## tetragonal TaNi<sub>6</sub>Cd (space group P4/mmm, tetragonal), biaxially strained by -3% in the (001) plane
DFT-LDA results
atomic volume: 11.4 Å^3/atom

## trigonal SnSb<sub>4</sub>Se<sub>7</sub> (space group P-3m1, trigonal)
rev-vdW-DF2 results
remark: without LO-TO splitting
ω<sub>max</sub>(Γ): 197 cm⁻¹

## triclinic MgCu<sub>2</sub>SiSSe<sub>3</sub> (space group P1, triclinic), P1 configuration, 50% heteroatomic pairs
r2SCAN+D4 results
direction-averaged hole mass m<sub>h</sub> (harmonic mean): 0.500 m₀
configurational energy relative to the ordered Cm structure containing 67% unlike pairs: 15.73 meV/atom

## monoclinic Sc<sub>3</sub>SiSe<sub>2</sub> (space group C2/c, monoclinic)
GGA-PBEsol results
atomic volume: 19.8 Å^3/atom

## orthorhombic MoPtGa (space group Cmmm, orthorhombic)
GGA-PBEsol results
lowest optical phonon frequency at Γ (imaginary shown as negative): 56.91 cm⁻¹

## tetragonal TaNb<sub>2</sub>Si<sub>2</sub> (space group P4/mbm, tetragonal)
TM results
remark: doubtful: it includes the strain energy of another functional's geometry
formation energy per atom: -0.79 eV atom⁻¹

## orthorhombic YPtAlGe (space group Cmcm, orthorhombic), biaxially strained by -1.5% in the (001) plane
r²SCAN results
unit-cell edge length a: 3.982 Å
b-axis length: 17.90 Å
length of lattice vector c: 4.300 Å
mass density: 8.311 g/cm3
mean distance to the closest neighbouring atom: 2.619 Å
distance from germanium to the closest atom in its first coordination shell: 2.428 Å

## monoclinic Sn<sub>4</sub>H<sub>8</sub>N<sub>2</sub>S<sub>2</sub> (space group C2/c, monoclinic)
r2SCAN+rVV10 results
distance from hydrogen to the closest atom in its first coordination shell: 1.706 Å
maximum distance from H to its first-shell neighbors: 1.719 Å

## orthorhombic KLaAs (space group Imm2, orthorhombic), at a pressure of 4 GPa
GGA-PBEsol results
calculated band gap E<sub>g</sub>: 0.00 eV

## monoclinic CuInBr<sub>4</sub> (space group C2/m, monoclinic), biaxially strained by +1.2% in the (100) plane
r2SCAN+D3(BJ) results
energy difference ΔE with respect to the unstrained lattice: 1.606 meV/atom
average of the two in-plane principal stresses (tension taken as positive): 0.845 GPa

## monoclinic ordered La<sub>4</sub>PtSeTe<sub>0.5</sub>S<sub>1.5</sub> (space group C2/m, monoclinic), biaxially strained by -2.25% in the (100) plane
GGA-PBEsol results
electronic DOS in a window of about ±0.4 eV centered on the Fermi energy: 0.592 states/eV per atom
energy difference ΔE with respect to the unstrained lattice: 16.53 meV/atom
average of the two in-plane principal stresses (tension taken as positive): -4.765 GPa

## monoclinic TiNb<sub>4</sub> (space group C2/m, monoclinic)
vdW-DF2 results
atomic volume: 18.9 Å^3/atom